Ag8 As1(100) in I4/mmm, 8.7 Å thick film
functional: GGA-PBEsol
surface energy per unit area: 1.09 J m⁻²

Sc4SbTe3 in I4/mmm, (100) surface, 14.5 Å film
functional: r²SCAN
surface energy per unit area: 0.39 J m⁻²

Hf3 Mg1 N1(110) in Cmcm, 12.5 Å thick film
functional: HSE06
remark: doubtful: it includes the strain energy of another functional's geometry
surface energy per unit area: 2.21 J m⁻²

Pd1 Zn5(010) in Cmmm, 17.3 Å thick film
functional: AM05
remark: doubtful: it includes the strain energy of another functional's geometry
surface energy per unit area: 1.87 J m⁻²